Calculated properties

GaO (Aea2) | r²SCAN | volume: 15 Å³ per atom
CsHg2AlSe4 (0001) (P3121) | r²SCAN (remark: perhaps lowered by a distortion) | surface energy: 0.4 J/m²
Sr3BiN (Pm-3m), temperature: 900, bands: hse06, carriers: holes, doping: 19 | strained cells' stresses (r²SCAN) | longitudinal modulus, as AMSET was given it: 101 GPa
full-Heusler Co2MnGe (110) | r²SCAN | work function: 4.6 eV
Sc2Ga3O6H(OH) (P2/m) | HSE06 | calculated least direct gap: 4.77 eV | density: 3.48 g/cm³
NaPbZrVO6 (R3m) | DD-RSH-CAM with spin-orbit coupling | calculated band gap: 3.5 eV
AlTa3N4 (Pm-3m) | r²SCAN | density: 12.57 g/cm³ | energy above competing phases: 570 meV/atom | cohesive energy: 6.68 eV/atom | states at Fermi level: 0.44 per eV per atom
ordered Cd0.5Zn0.5Sb (Pca21), temperature: 600, bands: hse06, carriers: electrons, doping: 19 | phonons at Γ and the response to a field (r²SCAN+rVV10) | static permittivity, as AMSET was given it: 27.9 | polar phonon's effective energy: 12 meV
ordered Sn0.5Ge0.5S (Pmc21) | r²SCAN+rVV10 | shear modulus: 24 GPa | Young's modulus: 58 GPa
NaNbS2 (P63/mmc) | G0W0 from r²SCAN, with spin-orbit coupling where it matters, at 300 K | density-of-states mass of the electrons by G0W0: 2.15 mₑ
Sr6Mn5O16 (Cmce), temperature: 300 | Boltzmann equation in r²SCAN+U | mean width of the phonons, as a share of their frequency, in r2SCAN+U at 300 K: 3.0 % | share of the lattice thermal conductivity that is tunnelling between modes at 300 K by the Boltzmann equation in r2SCAN+U: 35.39 %
NaTa3Ir3CuSn2Sb2 (R3m) | r²SCAN | calculated band gap: 0.8 eV
Mg2BeTa6O11 (P3m1) | r²SCAN | volume: 11 Å³ per atom
SnIBr (Pnma) | r²SCAN | energy of formation: -0.7 eV per atom
YMoN2 (Pnma) | r²SCAN | energy of formation: -1.3 eV per atom
Sr21La6O26 (P1) | r²SCAN | bulk modulus: 94 GPa
OsIr2ZnGa2Ge2 (P-4n2), (102) surface | r²SCAN (remark: may be polar) | surface energy: 1.8 J/m²
CaPb4Se5 (I4/m), (001) surface | r²SCAN+rVV10 | ionization potential: 4.8 eV
CdInPS (P3m1) | HSE06 | volume: 26 Å³ per atom
Bi7Ga2O11 (Aem2) | r²SCAN | density: 8.63 g/cm³ | energy above competing phases: 75 meV/atom | cohesive energy: 3.93 eV/atom | states at Fermi level: 0.09 per eV per atom
SnV2O7 (Pa-3) | r²SCAN | density: 3.27 g/cm³ | energy above competing phases: -2 meV/atom | cohesive energy: 5.54 eV/atom
InAl4P5 (I-4) | HSE06 | calculated band gap: 2.4 eV
Al3BS6 (Pmn21), (100) surface | r²SCAN | surface energy: 0.4 J/m²
Sc4Zr3O12 (01-2) (P-1) | r²SCAN | surface energy: 1.2 J/m²
Mg4As2O (Fd-3m) | r²SCAN | energy of formation: -0.9 eV per atom
Rb8In27Sb19 (R3m) | r²SCAN+rVV10 | density: 5.57 g/cm³ | energy above competing phases: -8 meV/atom | cohesive energy: 2.75 eV/atom
ZnPbP8 (P21/m) | r²SCAN | density: 4.04 g/cm³ | energy above competing phases: 55 meV/atom | cohesive energy: 3.22 eV/atom
HfZrOsPdSb2 (R3m), gap: HSE06, wavelength: 365, period: 100, width: 30, height: 150 | PBEsol with the gap of HSE06, with independent particles | film's refractive index n at 365 nm: 4.25 | film's extinction coefficient k at 365 nm: 2.92
Ag6Sn3Ge4Si3P12 (R3) | r²SCAN+rVV10 | volume: 20 Å³ per atom
Mg4Ta2WAu5 (P4/mmm) | PBEsol | shear modulus: 51 GPa | Young's modulus: 134 GPa
Ca3Al2As4 (C2/c) | strained cells' stresses (r²SCAN) | longitudinal modulus, as AMSET was given it: 100 GPa
Gd5Sc3O12 (I212121) | r²SCAN | largest atomic moment: 6.84 μB | magnetisation: 0.29 T | lead of parallel spins over the best other order: -4 meV per magnetic atom